Simulation summary

rev-vdW-DF2 predicts that an adlayer of CuCp on Al/Cu-terminated θ-CuAl2(101) (1.88 nm² cell) (remark: not checked against measurements) has a mean energy of formation per adsorbate from Cu(s), CH$_4$(g) and H$_2$(g) at 0.5 per nm² of 5.08 eV, a mean energy of formation per adsorbate from Cu(s), CH$_4$(g) and H$_2$(g) at 1.1 per nm² of 5.08 eV, a mean energy of formation per adsorbate from Cu(s), CH$_4$(g) and H$_2$(g) at 2.7 per nm² of 5.30 eV, a mean energy of formation per adsorbate from Cu(s), CH$_4$(g) and H$_2$(g) at 3.2 per nm² of 5.42 eV, a mean energy of formation per adsorbate from Cu(s), CH$_4$(g) and H$_2$(g) at 4.3 per nm² of 5.55 eV and a mean energy of formation per adsorbate from Cu(s), CH$_4$(g) and H$_2$(g) at 5.3 per nm² of 6.14 eV. optB88-vdW//rev-vdW-DF2 predicts that an adlayer of NH2 on Rh(100) (1.16 nm² cell) has a ΔE$_f$ per adsorbate at 11.2 nm^-2 vs. NH$_3$(g) and H$_2$(g), mean of -0.24 eV, a ΔE$_f$ per adsorbate at 12.0 nm^-2 vs. NH$_3$(g) and H$_2$(g), mean of -0.15 eV and a ΔE$_f$ per adsorbate at 13.8 nm^-2 vs. NH$_3$(g) and H$_2$(g), mean of 0.00 eV. optB88-vdW//rev-vdW-DF2 predicts that a layer of adsorbed 2,4-pentanedionate on the Al-terminated (100) facet of NiAl (1.49 nm² cell, acac: acetylacetonate) (remark: not checked against measurements) has an average formation energy per adsorbate at a coverage of 0.7 nm⁻², relative to gas-phase CH$_4$, H$_2$O and H$_2$ of 1.39 eV, an average formation energy per adsorbate at a coverage of 1.3 nm⁻², relative to gas-phase CH$_4$, H$_2$O and H$_2$ of 1.48 eV, an average formation energy per adsorbate at a coverage of 2.0 nm⁻², relative to gas-phase CH$_4$, H$_2$O and H$_2$ of 1.51 eV, an average formation energy per adsorbate at a coverage of 2.7 nm⁻², relative to gas-phase CH$_4$, H$_2$O and H$_2$ of 1.53 eV and an average formation energy per adsorbate at a coverage of 3.3 nm⁻², relative to gas-phase CH$_4$, H$_2$O and H$_2$ of 1.87 eV. RPBE//rev-vdW-DF2 gives an adlayer of MeCp on Al-terminated D023-ZrAl3(110) (2.45 nm² cell) (remark: not checked against measurements) a ΔE$_f$ per adsorbate at 2.9 nm^-2 vs. CH$_4$(g) and H$_2$(g), mean of 7.27 eV, a ΔE$_f$ per adsorbate at 4.1 nm^-2 vs. CH$_4$(g) and H$_2$(g), mean of 7.53 eV and a ΔE$_f$ per adsorbate at 4.5 nm^-2 vs. CH$_4$(g) and H$_2$(g), mean of 7.89 eV.